Simulation summary

Q: What does WC give for Co5NiSe8 [I-4m2]?
A: The near-Fermi-level density of states (DOS, window half-width ≈ 0.4 eV) is 0.716 states/eV per atom.

Task: estimate the rVV10 result for neutral Te_{S} (site 3 of 3) in ordered MoVS1.5Te2.5 [No. 156] (supercell of 36 atoms).
Answer: near-Fermi-level density of states (DOS, window half-width ≈ 0.4 eV) 0.375 states/eV per atom, spin polarization around the Fermi energy -18.35 %, cell spin magnetic moment 4.941 μ_B and max. atomic spin moment ms 0.882 μ_B

Task: estimate the HISS result for neutral V_{Sc} (next to 12 Sc) in YSc4 [No. 139] (supercell of 25 atoms).
Answer: near-Fermi-level density of states (DOS, window half-width ≈ 0.4 eV) 1.309 states/eV per atom

Task: estimate the optPBE-vdW result for La8Ge5Te [I-4].
Answer: near-Fermi-level density of states (DOS, window half-width ≈ 0.4 eV) 0.758 states/eV per atom